r2SCAN gives Sc_In^{0} in monoclinic ordered Sc0.5In0.25Al0.25N in #10 (32-site supercell, all Δμ = 0 relative to the elemental phases) a defect formation energy of -4.7 eV.

PET-MAD-S 1.6 (machine-learned potential) gives a neutral Mo vacancy in MoWN2 in P-6m2 (32-atom cell, from the pure elements) a defect formation energy of -1.2 eV.

LDA predicts that orthorhombic PtPdSn8 intermetallic in #21 (remark: doubtful: it includes the strain energy of another functional's geometry) has an energy of formation of -0.3 eV/atom.

HSE06@PBE gives a (100)-oriented surface of orthorhombic ordered In0.5Ga0.5P in #31 (film thickness 6.0 Å) an ionization energy of 5.9 eV.

PBE predicts that rhombohedral ordered Sr0.5Ca0.5Br2 in #166 has a volume of 33 Å³/atom.

LDA predicts that the (010) surface of HfZrO4 in P21/c (7.3 Å film) has an ionization energy of 7.6 eV.

r2SCAN predicts that the (110) surface of CuSnAs2 in I-42d (8.2 Å film) has a work function of 4.9 eV.

PET-MAD-S 1.6 (machine-learned potential) predicts that trigonal Hf2Nb3WN6 (hafnium niobium tungsten nitride) in #156 has a shear modulus (Hill average) of 170.4 GPa, a Young's modulus (Hill average) of 420.0 GPa, an elastic constant C11 of 495.3 GPa, an elastic constant C12 of 184.5 GPa, an elastic constant C13 of 108.0 GPa and an elastic constant C33 of 559.3 GPa.

WC gives a sheet of molybdenum sulfoselenide (remark: doubtful: it includes the strain energy of another functional's geometry) an energy of mixing from MoS2 and MoSe2 as such sheets of -2.478 meV/atom.

GLLB-SC gives tetragonal ordered CdS0.5Te0.25Se0.25 in #121 a mean electron mass of 0.12 m_e.

LDA gives RuNi in P4/mmm a density of states within about 0.2 eV of the Fermi level of 1.389 states/eV per atom and a mean Fermi velocity of 3.668 10⁵ m/s.

PBEsol predicts that V_Mg^{0} in tetragonal HgMg2SeTe2 in #119 (+2.4% biaxial epitaxial strain on (001) (ordered-phase indexing), 30-atom simulation cell, elemental phases as reference) has a defect formation energy of 3.8 eV.

PBE gives V_Se^{0} in orthorhombic dilithium selenide in #71 (Li-rich chemical potentials, 24 atoms per supercell, biaxial ε∥ = +0.5% in (110)) a defect formation energy of 0.7 eV.

SevenNet-0 (machine-learned potential) gives the (100) surface of RuCo6 in C2/m (7.8 Å film) a surface energy of 2.5 J/m2.

revTPSS predicts that H_i^{0} in cubic vanadium(IV) carbide (32 atoms per supercell) has a density of states within about 0.4 eV of the Fermi level of 0.489 states/eV per atom.

PBEsol predicts that GeSiO4 in Cc (remark: doubtful: it includes the strain energy of another functional's geometry) has an energy of formation of -2.1 eV/atom.